Simulation summary

PET-MAD-S 1.6 (machine-learned potential) gives rhombohedral aluminum carbide (space group R-3m) (+1% uniaxial strain along [11-20]) a strain energy of 0.925 meV/atom and a σ_uniaxial (tensile > 0) of 2.562 GPa.
PET-OMat-S (machine-learned potential) gives ScRhPt2 (space group P4/mmm) (+2% uniaxial strain along [100], other dimensions held) a strain energy of 5.216 meV/atom and a σ_uniaxial (tensile > 0) of 5.170 GPa.